Computed values

CuNi4O5 (I4/m); r2SCAN+U; volume 9 Å³ per atom
CmGa15As16 (I-43m); r²SCAN (remark: the magnetic order is undecided); largest atomic moment 6.73 μB; magnetisation 0.11 T; lead of parallel spins over the best other order 0.0 meV per magnetic atom
Ir2Zn2B (iridium zinc boride) (Immm), (100) face; r2SCAN+rVV10; work function 4.0 eV
GdAg7ZnSn3Te4Se8 (P1); r2SCAN+rVV10; formation energy -0.4 eV per atom
Pd4GaAl4 (R-3m); GGA-PBEsol; formation energy -0.8 eV per atom
Mg2Ta2Mo3N8 (magnesium tantalum molybdenum nitride) (Cmc2_1); GGA-PBEsol; shear modulus 195 GPa; Young's modulus 471 GPa
Y2Pd6B (P4/mmm); r²SCAN; density 9.35 g/cm³; energy above competing phases 47 meV/atom; cohesive energy 5.13 eV/atom; states at Fermi level 0.39 per eV per atom
Sc2HfC3 (scandium hafnium carbide) (Immm); r²SCAN; formation energy -0.6 eV per atom